Simulation summary

| formula | symmetry | method | result |
|---|---|---|---|
| monoclinic calcium oxide CaO2 | C2/c | r²SCAN | electron DOS mass mde 3.7 m0; conduction-band effective DOS at 300 K 1.8e+20 cm⁻³; energy offset of the second conduction band from the first 0.82 eV; hole effective mass 1.5 m0; valence-band density-of-states effective mass 1.7 m0; Nv at 300 K 5.7e+19 cm⁻³ |
| trigonal CoRuAsO6 | P-31c | r²SCAN+U | electron DOS mass mde 4.7 m0; conduction-band effective DOS at 300 K 2.5e+20 cm⁻³; energy difference from the first conduction band to the next with the same spin 0.00 eV; hole effective mass 3.8 m0; valence-band density-of-states effective mass 5.1 m0; Nv at 300 K 2.9e+20 cm⁻³ |
| orthorhombic Ba3SiAs4 | Pnma | r²SCAN+rVV10 | electron DOS mass mde 3.1 m0; conduction-band effective DOS at 300 K 1.3e+20 cm⁻³; energy offset of the second conduction band from the first 0.00 eV; hole effective mass 1.6 m0; valence-band density-of-states effective mass 3.6 m0; Nv at 300 K 1.7e+20 cm⁻³ |
| rhombohedral sodium platinum oxide Na4Pt3O8 | R-3m | r²SCAN | electron DOS mass mde 4.3 m0; conduction-band effective DOS at 300 K 2.2e+20 cm⁻³; energy offset of the second conduction band from the first 0.01 eV; hole effective mass 5.4 m0; valence-band density-of-states effective mass 14 m0; Nv at 300 K 1.3e+21 cm⁻³ |
| Fr2TiF5 | Pmmm | r²SCAN+U | electron DOS mass mde 17 m0; conduction-band effective DOS at 300 K 1.8e+21 cm⁻³; energy difference from the first conduction band to the next with the same spin 0.16 eV; valence-band density-of-states effective mass 31 m0; Nv at 300 K 4.3e+21 cm⁻³ |
| trigonal barium strontium oxide Ba2SrO3 | P-3m1 | r²SCAN | electron DOS mass mde 1.2 m0; conduction-band effective DOS at 300 K 3.4e+19 cm⁻³; energy offset of the second conduction band from the first 1.76 eV; hole effective mass 2.2 m0; valence-band density-of-states effective mass 7.3 m0; Nv at 300 K 4.9e+20 cm⁻³ |
| triclinic potassium tin sulfide KSnS3 | P-1 | r²SCAN+rVV10 | electron DOS mass mde 0.96 m0; conduction-band effective DOS at 300 K 2.4e+19 cm⁻³; energy offset of the second conduction band from the first 0.64 eV; hole effective mass 2.1 m0; valence-band density-of-states effective mass 3.4 m0; Nv at 300 K 1.6e+20 cm⁻³ |
| trigonal barium iron cadmium hydride BaFeCd2H8 | P-3m1 | r²SCAN | electron DOS mass mde 1.6 m0; conduction-band effective DOS at 300 K 5.3e+19 cm⁻³; energy offset of the second conduction band from the first 1.02 eV; hole effective mass 6.8 m0; valence-band density-of-states effective mass 21 m0; Nv at 300 K 2.4e+21 cm⁻³ |